Computed values

## L10 VRh, +1.12% shear, axes [110] and [001]
HSE06 results
computed band gap: 0.0 eV